Sn substituting for In in Al3InN4 (P-43m) (1 in 4) was studied in revPBE (remark: doubtful), where its net spin magnetisation per cell equals 0.292 μ_B and its highest spin moment of any atom equals 0.008 μ_B.
A neutral O vacancy (next to 1 Ta and 2 Y) in YTaO4 (I-4m2) (30-atom cell) was studied in DFT-PBEsol (remark: doubtful), where its net spin magnetisation per cell equals 0.221 μ_B and its highest spin moment of any atom equals 0.033 μ_B.